| Formula | Space group | Functional | Remark | Result | measured |
|---|---|---|---|---|---|
| BiZn23Fe3O30 | Cm | r2SCAN+U | - | largest atomic moment 3.77 μB; magnetisation 0.00 T; lead of parallel spins over the best other order -232 meV per magnetic atom | - |
| SrSc2O2 | I4/mmm | r2SCAN | - | largest atomic moment 0.10 μB; magnetisation 0.02 T; size of the spin polarisation at Fermi level 4 % | - |
| Cu3FeGaRh3O9 | P3m1 | r2SCAN+U+rVV10 | - | largest atomic moment 4.01 μB; lead of parallel spins over the best other order -14 meV per magnetic atom | - |
| MnFe5B3 | Cmcm | r2SCAN | - | largest atomic moment 2.84 μB; size of the spin polarisation at Fermi level 11 %; lead of parallel spins over the best other order 14 meV per magnetic atom | - |
| Cr2SnBi4 | P4/mmm | r2SCAN+rVV10 | - | largest atomic moment 3.82 μB; magnetisation 0.00 T; size of the spin polarisation at Fermi level 0.00 %; lead of parallel spins over the best other order -75 meV per magnetic atom | - |
| V3NiSb5 | P-3m1 | r2SCAN+rVV10 | the magnetic order is undecided | largest atomic moment 2.16 μB; magnetisation 0.11 T; size of the spin polarisation at Fermi level 31 % | - |
| LiNiPd2 | P4/mmm | PBEsol | the magnetic order is undecided | largest atomic moment 0.32 μB; magnetisation 0.11 T; size of the spin polarisation at Fermi level 30 %; lead of parallel spins over the best other order 0.0 meV per magnetic atom | - |
| LiGdHfO4 | P4122 | r2SCAN | - | largest atomic moment 6.84 μB; magnetisation 0.00 T; lead of parallel spins over the best other order -2 meV per magnetic atom | - |
| tetragonal Zr2Fe | - | r2SCAN | - | largest atomic moment 2.26 μB; magnetisation 0.32 T; size of the spin polarisation at Fermi level 29 %; lead of parallel spins over the best other order 16.4 meV per magnetic atom | - |
| Rb2AgFeCl6 | I4/m | r2SCAN+U+rVV10 | - | largest atomic moment 4.00 μB; magnetisation 0.00 T; lead of parallel spins over the best other order -50 meV per magnetic atom | - |
| HfTi2Co4Sn2Sb | Imm2 | PBEsol | the magnetic order is undecided | largest atomic moment 0.75 μB; magnetisation 0.07 T; size of the spin polarisation at Fermi level 92 %; lead of parallel spins over the best other order 1 meV per magnetic atom | - |
| CoNi2Cu2 | R-3m | r2SCAN | the magnetic order is undecided | largest atomic moment 2.01 μB; magnetisation 0.00 T; size of the spin polarisation at Fermi level 0.00 %; lead of parallel spins over the best other order -2 meV per magnetic atom | - |
| CrWF6 | R32 | r2SCAN+U | - | largest atomic moment 2.38 μB; magnetisation 0.00 T; lead of parallel spins over the best other order -7 meV per magnetic atom | - |
| Co6Ir | C2/c | r2SCAN | - | largest atomic moment 1.97 μB; magnetisation 1.70 T; size of the spin polarisation at Fermi level 66 %; lead of parallel spins over the best other order 113 meV per magnetic atom | - |
| manganese(II) selenate (MnSeO4) | Cmcm | r2SCAN+U+rVV10 | - | largest atomic moment 4.20 μB; magnetisation 0.00 T; lead of parallel spins over the best other order -12.3 meV per magnetic atom | ordered moment 4.76 μB (α, NiSO4 type, for Mn, 5 K, neutron diffraction) |
| BaTa3Zn5 | P-6m2 | r2SCAN | the magnetic order is undecided | largest atomic moment 0.49 μB; magnetisation 0.00 T; size of the spin polarisation at Fermi level 0.00 %; lead of parallel spins over the best other order -1 meV per magnetic atom | - |
| Hf2Mn2AlC3 | P63/mmc | r2SCAN | - | largest atomic moment 2.21 μB; magnetisation 0.00 T; size of the spin polarisation at Fermi level 0.00 %; lead of parallel spins over the best other order -34.5 meV per magnetic atom | - |
| Mn3BeB16 | P2/m | r2SCAN | the magnetic order is undecided | largest atomic moment 0.78 μB; magnetisation 0.00 T; size of the spin polarisation at Fermi level 0.00 %; lead of parallel spins over the best other order -2 meV per magnetic atom | - |
| Ti2VMoTe5 | I4mm | r2SCAN+rVV10 | the magnetic order is undecided | largest atomic moment 1.58 μB; magnetisation 0.07 T; size of the spin polarisation at Fermi level 13 %; lead of parallel spins over the best other order 0.0 meV per magnetic atom | - |
| BiMoO4 | I-4m2 | r2SCAN+rVV10 | the magnetic order is undecided | largest atomic moment 0.48 μB; magnetisation 0.00 T; size of the spin polarisation at Fermi level 0.00 %; lead of parallel spins over the best other order 0.0 meV per magnetic atom | - |
| Co3S4 | C2/m | r2SCAN+rVV10 | - | largest atomic moment 2.08 μB; magnetisation 0.00 T; lead of parallel spins over the best other order -107.4 meV per magnetic atom | - |
| CuPd2O3 | Cmme | r2SCAN+U | the magnetic order is undecided | largest atomic moment 0.65 μB; magnetisation 0.00 T; size of the spin polarisation at Fermi level 0.00 %; lead of parallel spins over the best other order -18.5 meV per magnetic atom | - |
| BaV3Au | P4/nmm | r2SCAN | - | largest atomic moment 1.88 μB; magnetisation 0.00 T; size of the spin polarisation at Fermi level 0.00 % | - |
| Sc2VTe5 | C2/m | HSE06+D3 | - | largest atomic moment 2.52 μB; magnetisation 0.00 T | - |